DFT results

Compound  Symmetry  Method  Total-energy difference E − E_P42/m [meV/atom]
PdSe  P63mc  PET-OMAD-S (machine-learned potential)  247.5